[rigid-ion Morse (force field)] BaSr2SiO5 in Fmmm, orthorhombic: volume per atom = 15.6 Å³/atom
[r2SCAN] In5P3Sb2 in Imm2, orthorhombic: volume per atom = 29.2 Å³/atom
[Hartree-Fock] Li3LuAs2 in C2/m: volume per atom = 18.5 Å³/atom
[PBEsol] Hf3Ti3In2 in C222: volume per atom = 19.3 Å³/atom
[PBEsol] TaNbPdNi in P4mm, tetragonal: volume per atom = 15.1 Å³/atom
[HSE06] Zn4SSe2Te in Pmm2, orthorhombic: volume per atom = 23.6 Å³/atom
[PBEsol] Ca5Mg in P4/mmm, tetragonal: volume per atom = 37.4 Å³/atom
[PET-OMat-S (machine-learned potential)] Mn2CrSn in F-43m, cubic: volume per atom = 14.4 Å³/atom
[BEEF-vdW] CsCl-type InLa in Pm-3m, cubic: volume per atom = 31.6 Å³/atom
[rVV10] SnZnSeTe in P6_3mc, hexagonal: volume per atom = 31.2 Å³/atom
[PET-OMAD-S (machine-learned potential)] Ni2AuPb in Fm-3m, cubic: volume per atom = 14.9 Å³/atom
[LDA] Te2Se in R3m, rhombohedral: volume per atom = 29.3 Å³/atom